formula & space group & functional & depth of the polar well [meV per atom] & barrier to reversing the polarisation [meV per atom] \\
\hline
monoclinic HfO4Ti & P2_1 & r2SCAN, an upper bound & -26.0 & 30.7 \\
tetragonal O3SnTi & - & r2SCAN, an upper bound & 117.7 & 117.7 \\
triclinic Bi6Mo2O18Te & P1 & r2SCAN, an upper bound & 17.4 & 17.4 \\
rhombohedral Mo7O24W & R3 & r2SCAN+U, an upper bound & 78.2 & 78.2 \\
tetragonal BaO48Pb14SnTi16 & P4mm & r2SCAN, an upper bound & 34.1 & 34.1 \\
monoclinic BiFeO3 & Cc & r2SCAN+U, an upper bound & 58.9 & 73.0 \\
monoclinic Bi2Ge3Se6 & Cm & r2SCAN+D4, an upper bound & 10.5 & 14.0 \\
LN-type O3TiZn & - & r2SCAN, an upper bound & 32.0 & 32.0 \\